DFT results

Formula, System, Method, Remark, ¹⁷O NMR quadrupolar coupling parameter C_Q [MHz]
amorphous In-Zn-O with In:Zn = 1:5, "O atom (bonded to 2 In and 2 Zn; 3.74 Å from the defect) at interstitial H (charge -1; as H on metal; nearest metals Zn at 1.7 Å, In at 1.9 Å, Zn at 2.7 Å, Zn at 2.8 Å and Zn at 3.0 Å)", LAK on r²SCAN geometries, such values missed their lab check; a learned potential made the glass; usually not the lowest form at this charge; includes a lasting rearrangement of the glass, -2.66